At the r2SCAN + SOC level, La3O3Se [R-3, #148] shows a r2SCAN gap with the coupling of 0.29 eV.

According to r2SCAN + SOC, K8H3Br4Cl [R-3m, #166] has a r2SCAN gap with the coupling of 4.33 eV.

According to r2SCAN + SOC, C11H12ClN [P21, #4] has a r2SCAN gap with the coupling of 3.15 eV.

At the r2SCAN + SOC level, Cs2Se2S [Cmc21] shows a r2SCAN gap with the coupling of 1.24 eV.

According to r2SCAN + SOC, K2TeI2Cl4 [I4/m, #87] has a r2SCAN gap with the coupling of 1.95 eV.

According to r2SCAN + SOC, SrLaBi2S6 [P21/c] has a r2SCAN gap with the coupling of 0.65 eV.

At the r2SCAN + SOC level, Rb2ThRe2N6 [C2/m, #12] shows a r2SCAN gap with the coupling of 1.40 eV.

According to r2SCAN + SOC, C2H16N2Na4O16P4Zn [P-1] has a r2SCAN gap with the coupling of 5.54 eV.

At the r2SCAN + SOC level, K2IF [P4/nmm, #129] shows a r2SCAN gap with the coupling of 4.72 eV.

At the r2SCAN + SOC level, La2CoAlO6 [R-3, #148] shows a r2SCAN gap with the coupling of 1.75 eV.

At the r2SCAN + SOC level, C13H13NO6 [P-1] shows a r2SCAN gap with the coupling of 2.19 eV.

At the r2SCAN + SOC level, FrTlS4 [P1] shows a r2SCAN gap with the coupling of 1.45 eV.

At the r2SCAN + SOC level, LiMnO4 [Cmcm, #63] shows a r2SCAN gap with the coupling of 1.68 eV.

According to r2SCAN + SOC, Ba2Se3 [Cmc21, #36] has a r2SCAN gap with the coupling of 1.64 eV.

At the r2SCAN + SOC level, Rb2IF5 [P-1] shows a r2SCAN gap with the coupling of 3.60 eV.

According to r2SCAN + SOC, Zn2Ti3O8 [C2/m, #12] has a r2SCAN gap with the coupling of 2.72 eV.